Computed values

Crystal & Symmetry & Case & Functional & Remark & Cell volume per atom [Å³/atom] \\
\hline
TiVB2 & Amm2 & - & TM & - & 9.7 \\
V2SSe3 & Pmn21 & - & rev-vdW-DF2 & - & 19.2 \\
rhombohedral Ca$_4$MgTe$_5$ & R-3m, #166 & under 6 GPa pressure & GGA-PBEsol & - & 26.9 \\
monoclinic Y$_2$SnTe$_4$ & Cm, #8 & - & PET-OMat-S (machine-learned potential) & - & 35.5 \\
HfMo2Se8 & P-3m1 & - & PET-OMAD-S+D3(BJ) (machine-learned potential) & doubtful: it relaxed to a cell whose proportions differ from the given one's by over 8% & 25.5 \\
cubic ordered Cd$_{0.75}$Zn$_{0.25}$Te & P-43m, #215 & - & Stillinger-Weber (force field) & - & 32.5 \\
monoclinic Cd$_2$SnSe$_3$S & Cm, #8 & Cm ordered phase, 50% dissimilar pairs & r²SCAN & - & 28.2 \\
tetragonal Ti$_2$RuSi$_2$ & P4/mbm, #127 & -1.6% uniaxial deformation along [100] & GGA-PBEsol & - & 14.2 \\